First-principles data

When a sheet of ZnIn2Se4 in P3m1 (1 layer) is calculated with r²SCAN+rVV10 (remark: doubtful), the workfunction is 6.52 eV.
When SrNi4P2 in Cmmm is calculated with DFT (r2SCAN), the near-Fermi-level density of states (DOS, window half-width ≈ 0.2 eV) is 0.804 states/eV per atom.
When Ge1 Ni2 V1 in P21/m, no. 11 is calculated with DFT (PBEsol), the compression modulus is 199 GPa.
We ran MS-PBEl on S on the P site (S(P)) in P1 Te1 Y2 in R3m, no. 160 (25% S) and found that its near-Fermi-level density of states (DOS, window half-width ≈ 0.4 eV) is 0.407 states/eV per atom.
We ran HISS on 3R-LaCuO2 and found that its calculated widest DOS gap near the Fermi level EF is 4.384 eV and its calculated HOMO-LUMO gap is 4.384 eV.
We ran DFT (PBEsol) on a neutral Hg vacancy (V(Hg)) in Hg2Sb2O7 pyrochlore (44-atom cell) and found that its near-Fermi-level density of states (DOS, window half-width ≈ 0.4 eV) is 0.362 states/eV per atom.
When Sr substituting for La in LaInO3 in P63/mmc (1 in 6) is calculated with DFT (r2SCAN), the calculated widest DOS gap near the Fermi level EF is 2.633 eV and the calculated HOMO-LUMO gap is 0.000 eV.
We ran DFT (PBEsol) on RhPdGa in I4mm and found that its E_form is -0.47 eV atom⁻¹.
We ran DFT (r2SCAN) on Mg1 N6 Ti5 in C2/m, no. 12 and found that its unit-cell parameter a is 5.188 Å, its lattice constant b is 8.976 Å, its c-axis lattice parameter is 5.192 Å, its ρ is 5.067 g cm⁻³, its average nearest-neighbour interatomic distance is 2.106 Å and its β (conventional cell) is 109.5 degrees.
We ran DFT (PBEsol) on Cl on the S site (Cl(S)) (site 1 of 2) in Nb2 S1 in C2/m, no. 12 (1 in 12) and found that its substitutional energy is 1.60 eV.
We ran DFT (r2SCAN) on a neutral Hf-on-Ga antisite defect (Hf(Ga)) in Ga1 Hf4 N2 Sn1 in P-6m2, no. 187 (32-atom cell) and found that its near-Fermi-level density of states (DOS, window half-width ≈ 0.4 eV) is 0.381 states/eV per atom.
When Zr on the Sc site (Zr(Sc)) (3-fold site) in In1 N3 Sc4 in P63/mmc, no. 194 (1 in 24) is calculated with DFT (r2SCAN), the unit-cell parameter a is 3.229 Å, the c-axis lattice parameter is 25.15 Å, the doped-site bond distance d_avg, averaged over the 3 nearest neighbours is 2.181 Å and the volumetric strain based on volume per atom is 0.140 %.